r²SCAN+rVV10 predicts that orthorhombic PbSe3 (space group Pnma) has a bulk modulus divided by modulus of rigidity of 2.98, a longitudinal sound velocity of 2.45 km/s, a shear sound velocity of 1.18 km/s, a vm of 1.32 km/s, a Debye temperature of 129 K and a theoretical minimum κL of 0.29 W/mK. r2SCAN predicts that monoclinic O7ScSi2Y (space group C2) has a bulk modulus divided by modulus of rigidity of 2.28, a longitudinal sound velocity of 8.08 km/s, a shear sound velocity of 4.26 km/s, a vm of 4.76 km/s, a Debye temperature of 616 K and a theoretical minimum κL of 1.7 W/mK. r2SCAN gives hexagonal K6MgO4 (space group P6_3mc) a bulk modulus divided by modulus of rigidity of 1.93, a longitudinal sound velocity of 5.00 km/s, a shear sound velocity of 2.77 km/s, a vm of 3.09 km/s, a Debye temperature of 348 K and a theoretical minimum κL of 0.84 W/mK. r2SCAN predicts that orthorhombic Nb2Pd (space group Fmmm) (remark: metallic, and in good metals electrons carry most of the heat) has a bulk modulus divided by modulus of rigidity of 2.90, a longitudinal sound velocity of 5.41 km/s, a shear sound velocity of 2.63 km/s, a vm of 2.96 km/s, a Debye temperature of 344 K and a theoretical minimum κL of 0.91 W/mK. r2SCAN gives cubic AgPF6 (silver hexafluorophosphate) (space group Fm-3m) a bulk modulus divided by modulus of rigidity of 6.19, a longitudinal sound velocity of 3.48 km/s, a shear sound velocity of 1.27 km/s, a vm of 1.44 km/s, a Debye temperature of 167 K and a theoretical minimum κL of 0.51 W/mK. r²SCAN+rVV10 predicts that CdI2-type hafnium disulfide has a bulk modulus divided by modulus of rigidity of 1.42, a longitudinal sound velocity of 3.54 km/s, a shear sound velocity of 2.13 km/s, a vm of 2.36 km/s, a Debye temperature of 249 K and a theoretical minimum κL of 0.55 W/mK. r2SCAN predicts that monoclinic AlAs2LiO7 (space group C2) has a bulk modulus divided by modulus of rigidity of 2.20, a longitudinal sound velocity of 6.85 km/s, a shear sound velocity of 3.64 km/s, a vm of 4.07 km/s, a Debye temperature of 549 K and a theoretical minimum κL of 1.6 W/mK. r2SCAN gives hexagonal Ca6CoN5 (space group P6_3/mcm) a bulk modulus divided by modulus of rigidity of 2.09, a longitudinal sound velocity of 6.70 km/s, a shear sound velocity of 3.62 km/s, a vm of 4.04 km/s, a Debye temperature of 469 K and a theoretical minimum κL of 1.2 W/mK. r2SCAN gives Ba2Pd5Au5 (space group Pmmm) (remark: metallic, and in good metals electrons carry most of the heat) a bulk modulus divided by modulus of rigidity of 2.42, a longitudinal sound velocity of 3.69 km/s, a shear sound velocity of 1.91 km/s, a vm of 2.13 km/s, a Debye temperature of 231 K and a theoretical minimum κL of 0.55 W/mK. r²SCAN+rVV10 predicts that tetragonal AuBa2NRh (space group P4/mmm) (remark: metallic, and in good metals electrons carry most of the heat) has a bulk modulus divided by modulus of rigidity of 2.23, a longitudinal sound velocity of 3.72 km/s, a shear sound velocity of 1.97 km/s, a vm of 2.20 km/s, a Debye temperature of 226 K and a theoretical minimum κL of 0.51 W/mK. r²SCAN+rVV10 gives tetragonal SiTe4Y5 (space group I4/m) (remark: metallic, and in good metals electrons carry most of the heat) a bulk modulus divided by modulus of rigidity of 1.81, a longitudinal sound velocity of 4.44 km/s, a shear sound velocity of 2.50 km/s, a vm of 2.79 km/s, a Debye temperature of 272 K and a theoretical minimum κL of 0.57 W/mK. r2SCAN predicts that rhombohedral O12Sb3TlZn4 (space group R3) has a bulk modulus divided by modulus of rigidity of 2.52, a longitudinal sound velocity of 5.45 km/s, a shear sound velocity of 2.78 km/s, a vm of 3.11 km/s, a Debye temperature of 398 K and a theoretical minimum κL of 1.1 W/mK. r2SCAN predicts that Y2Ni3CuAl4 (space group P-4m2) (remark: metallic, and in good metals electrons carry most of the heat) has a bulk modulus divided by modulus of rigidity of 4.18, a longitudinal sound velocity of 5.27 km/s, a shear sound velocity of 2.24 km/s, a vm of 2.54 km/s, a Debye temperature of 297 K and a theoretical minimum κL of 0.84 W/mK. r²SCAN+rVV10 predicts that ZnIn2Se4 (space group I-4) has a bulk modulus divided by modulus of rigidity of 1.92, a longitudinal sound velocity of 3.47 km/s, a shear sound velocity of 1.93 km/s, a vm of 2.15 km/s, a Debye temperature of 214 K and a theoretical minimum κL of 0.46 W/mK. r2SCAN gives Sc2InSb (space group I-4m2) (remark: metallic, and in good metals electrons carry most of the heat) a bulk modulus divided by modulus of rigidity of 1.75, a longitudinal sound velocity of 4.69 km/s, a shear sound velocity of 2.67 km/s, a vm of 2.97 km/s, a Debye temperature of 312 K and a theoretical minimum κL of 0.69 W/mK. r2SCAN predicts that tetragonal AgAlLaY (space group P4mm) (remark: metallic, and in good metals electrons carry most of the heat) has a bulk modulus divided by modulus of rigidity of 2.13, a longitudinal sound velocity of 4.03 km/s, a shear sound velocity of 2.17 km/s, a vm of 2.42 km/s, a Debye temperature of 244 K and a theoretical minimum κL of 0.54 W/mK.